Task: estimate the ωB97M-V//ωB97X-D3(BJ) result for the gas-phase dissociation La(OH)(OEt)2⁻ → La(OEt)2⁻ + OH (remark: not checked against measurements).
Answer: ΔE_diss(0 K) 4.89 eV